DFT results

With vdW-DF-cx, we obtain for Ti-site Nb (site 1 of 2) in HfZrTi2Se8 (space group Pmm2) (1 of 4 replaced) a calculated gap between filled and empty levels of 0.000 eV.